DFT results

r2SCAN with semicore states predicts that an O atom (bonded to 3 In at 2.04 to 2.13 Å) in low-density non-crystalline InGaZnO$_4$ (mass density 4.75 g/cm³) (defect-free, quenched sample 1) (remark: such values missed their lab check; a learned potential made the glass) has a ¹⁷O quadrupole coupling constant (C_Q) of 5.55 MHz.